Computed values

| Formula | Symmetry | Case | Functional | Remark | Result |
|---|---|---|---|---|---|
| Pt5In | P-62m | -1.6% biaxial strain in the (0001) plane | PET-OMat-S (machine-learned potential) | - | lowest Γ-point phonon frequency excluding acoustic modes (imaginary reported as negative) 33.09 cm-1 |
| AuCs3O | Pm-3m | - | BLYP+D3(BJ) | without LO-TO splitting | top zone-centre optical mode 132 cm-1 |
| Ta2AlScO8 | Imm2 | - | HSE | - | ΔEf -3.14 eV atom⁻¹ |
| NaCl-type ScSe | - | -0.75% (110) biaxial strain | r²SCAN | without LO-TO splitting | top zone-centre optical mode 250 cm-1 |
| VRb3O4 | P-43m | - | GGA-PBEsol | - | static dielectric constant κ 6.3 |
| CsMg4PAs2 | P4/mmm | - | r²SCAN | - | lattice constant a 4.433 Å; c-axis lattice parameter 10.73 Å; crystallographic density Dx 3.236 g/cm3; average nearest-neighbor distance 2.781 Å; shortest P nearest-neighbour distance 2.748 Å; longest P–X distance (X = first-shell neighbor) 2.748 Å |
| Pd2La2Si | Immm | - | WC | doubtful: the average over energy may be far from the value at the Fermi level itself, and can even change the other way | electronic density of states near the Fermi level (within about 0.2 eV) 0.462 states/eV per atom |
| kesterite-type ZnCu2SiTe4 | - | - | HSE | - | volume per atom 26.9 Å3/atom |
| Zn2SbTe | Amm2 | - | GGA-PBEsol | - | volume per atom 22.3 Å3/atom |
| Zn2SSe | I41/amd | at 2 GPa | v2-sregTM | - | electronic density of states near the Fermi level (within about 0.2 eV) 0.216 states/eV per atom |
| Lu3MgN | Pm-3m | - | HSE | - | calculated VBM–CBM gap 0.00 eV |
| ordered Hg0.4Zn0.6S0.2Se0.8 | R3m | biaxially strained by +3.6% in the (11-20) plane, cell otherwise fixed | HSE | - | calculated smallest direct gap 0.529 eV; total energy per atom referenced to zero strain 25.64 meV atom⁻¹; direction-averaged in-plane stress σip (positive for tension) 4.242 GPa |